Q: What does rev-vdW-DF2//r2SCAN+rVV10 give for the reaction GaCl3(g) → GaCl2* + Cl* (dissociative adsorption; GaCl2 goes to the P atom and Cl to the In atom) at two bonded surface atoms (bare In and bare P) on InP(110) surface without adsorbates (1.47 nm² cell) (remark: not checked against measurements)?
A: The adsorption energy before reaction (negative if bound) is -2.25 eV and the reaction energy (from the separated reactants to the product) is -1.71 eV.